{"formula": "bare m-HfO2(-111) surface", "case": "ordered monolayer of the alcohol C4H10O (R-OH → RO* + H*, R = butyl, H* on a surface anion), 2.29 molecules per nm², 1 per cell", "xc": "BEEF-vdW on rev-vdW-DF2 geometries", "remark": "this kind of calculation missed its lab check; such changes were mostly too negative", "change in work function on coating (the step in the vacuum level, with no band bending) [eV]": -0.63}
{"formula": "4H-SiC(0001), with one OH on each top Si atom", "case": "ordered monolayer of the aminosilane C22H49NSi (O-H* + R-SiMe2(NMe2) → O-SiMe2R* + HNMe2, R = octadecyl), 2.04 molecules per nm², 1 per cell", "xc": "r²SCAN+rVV10 on rev-vdW-DF2 geometries", "remark": "this kind of calculation missed its lab check; on the hexagonally stacked one of this polytype's two terraces; such changes were mostly too negative", "change in work function on coating (the step in the vacuum level, with no band bending) [eV]": 0.01}
{"formula": "pristine Ta(110)", "case": "ordered monolayer of the thiol C12H26S (R-SH → RS* + ½ H2, R = dodecyl), 5.21 molecules per nm², 2 per cell", "xc": "BEEF-vdW on rev-vdW-DF2 geometries", "remark": "this kind of calculation missed its lab check; such changes were mostly too negative", "change in work function on coating [eV]": -2.31}
{"formula": "pristine Mo(110)", "case": "ordered monolayer of the phosphonic acid C18H39O3P (R-PO(OH)2 → RPO3H* + ½ H2, R = octadecyl), 4.09 molecules per nm², 2 per cell", "xc": "rev-vdW-DF2", "remark": "this kind of calculation missed its lab check; such changes were mostly too negative", "change in work function on coating [eV]": -1.98}
{"formula": "pristine Cu(111)", "case": "ordered monolayer of the thiol C6H5F9S (R-SH → RS* + ½ H2, R = 1H,1H,2H,2H-perfluorohexyl), 3.04 molecules per nm², 1 per cell", "xc": "r²SCAN+rVV10 on rev-vdW-DF2 geometries", "remark": "this kind of calculation missed its lab check; without the metal adatoms that real thiolates bind; such changes were mostly too negative", "change in work function on coating [eV]": -0.02}
{"formula": "bare m-WO3(001) surface", "case": "ordered monolayer of the amine C12H27N (R-NH2 → RNH2*, R = dodecyl), 3.69 molecules per nm², 2 per cell", "xc": "optB88-vdW on rev-vdW-DF2 geometries", "remark": "this kind of calculation missed its lab check; such changes were mostly too negative", "change in work function on coating (the step in the vacuum level, with no band bending) [eV]": -1.99}
{"formula": "Si(111) with every atop Si site capped by one H atom", "case": "ordered monolayer of the alkyne C20H38 (Si-H* + R-C≡CH → Si-CH=CHR*, R = octadecyl), 5.21 molecules per nm², 2 per cell", "xc": "rev-vdW-DF2", "remark": "this kind of calculation missed its lab check; such changes were mostly too negative", "change in work function on coating (the step in the vacuum level, with no band bending) [eV]": -1.14}
{"formula": "bare Ru(0001)", "case": "ordered monolayer of the phosphonic acid C4H11O3P (R-PO(OH)2 → RPO3* + H2, R = butyl), 3.97 molecules per nm², 1 per cell", "xc": "r²SCAN+rVV10 on rev-vdW-DF2 geometries", "remark": "this kind of calculation missed its lab check; such changes were mostly too negative", "change in work function on coating [eV]": -1.08}